{"formula": "Ca2ZnO2Cl2", "sg": "I4/mmm", "case": "at 15 GPa", "xc": "DFT-PBEsol", "volumetric strain [%]": -13.39}
{"formula": "ScPb2SbO6", "sg": "P4/mmm", "case": "at 2 GPa", "xc": "DFT-PBE", "volumetric strain [%]": -1.367}
{"formula": "Ge3N4", "sg": "P31c", "case": "at 4 GPa", "xc": "DFT-PBEsol", "volumetric strain [%]": -2.194}
{"formula": "NaLaZr2O6", "sg": "P4/mmm", "case": "at 6 GPa", "xc": "DFT-PBE", "volumetric strain [%]": -3.503}
{"formula": "MgSSeSn", "sg": "P6̄m2", "case": "3 GPa", "xc": "rev-vdW-DF2", "volumetric strain [%]": -11.01}
{"formula": "GeMgO₂", "sg": "P4mm", "case": "1.5 GPa", "xc": "rev-vdW-DF2", "volumetric strain [%]": -5.657}
{"formula": "Ba₃S₄Te₃Zr₂", "sg": "I4mm", "case": "6 GPa", "xc": "DFT-PBE", "volumetric strain [%]": -11.44}
{"formula": "AsCo₃Mn₃PSb", "sg": "P6̄", "case": "7.5 GPa", "xc": "DFT-PBE", "volumetric strain [%]": -4.339}
{"formula": "Al₃GaTe₄", "sg": "I422", "case": "3 GPa", "xc": "DFT-PBEsol", "volumetric strain [%]": -7.584}
{"formula": "TiMo4", "sg": "R-3m", "case": "at 6 GPa", "xc": "DFT-PBEsol", "volumetric strain [%]": -2.624}
{"formula": "I₆LiNaO₁₆", "sg": "P4̄", "case": "10 GPa", "xc": "DFT-PBE", "volumetric strain [%]": -22.67}
{"formula": "AsBaMnP", "sg": "I4/mmm", "case": "1 GPa", "xc": "DFT-PBEsol", "volumetric strain [%]": -1.696}
{"formula": "PtCu", "sg": "P4/mmm", "case": "at 12 GPa", "xc": "DFT-PBEsol", "volumetric strain [%]": -4.647}
{"formula": "hexagonal tungsten trioxide", "sg": "P6/mmm", "case": "5 GPa", "xc": "DFT-PBEsol", "volumetric strain [%]": -2.554}
{"formula": "Ag2CuSn", "sg": "P-6m2", "case": "at 4 GPa", "xc": "DFT-r2SCAN", "volumetric strain [%]": -4.080}
{"formula": "Li2MgSi2O6", "sg": "R-3", "case": "at 3 GPa", "xc": "DFT-PBE", "volumetric strain [%]": -5.877}
{"formula": "TaNb2N3", "sg": "P-3m1", "case": "at 10 GPa", "xc": "DFT-r2SCAN", "volumetric strain [%]": -2.823}
{"formula": "CaFe2S4", "sg": "I41/amd", "case": "at 9 GPa", "xc": "DFT-PBE", "volumetric strain [%]": -15.54}
{"formula": "AsBrK₂Li₂", "sg": "R3m", "case": "0.5 GPa", "xc": "DFT-PBEsol", "volumetric strain [%]": -3.310}
{"formula": "Br₆CaCs₂Sn", "sg": "P4/mmm", "case": "1 GPa", "xc": "DFT-PBE", "volumetric strain [%]": -4.529}
{"formula": "Al₃Pt₂", "sg": "P3̄m1", "case": "10 GPa", "xc": "DFT-r2SCAN", "volumetric strain [%]": -5.096}
{"formula": "Al₂C₄Mo₃Ti₃", "sg": "P3̄m1", "case": "8 GPa", "xc": "DFT-r2SCAN", "volumetric strain [%]": -3.679}
{"formula": "NbRu₂Ta", "sg": "I4/mmm", "case": "2.5 GPa", "xc": "DFT-PBE", "volumetric strain [%]": -0.994}
{"formula": "NbS₅Ta", "sg": "I4mm", "case": "2 GPa", "xc": "DFT-PBEsol", "volumetric strain [%]": -3.627}